According to r2SCAN meta-GGA, Sr2ScPaO6 (P21/c) has a calculated band gap of 3.82 eV. At the r²SCAN+rVV10 level, PbCuO(OH)5 (P1) shows a cell volume per atom of 8.6 Å^3/atom.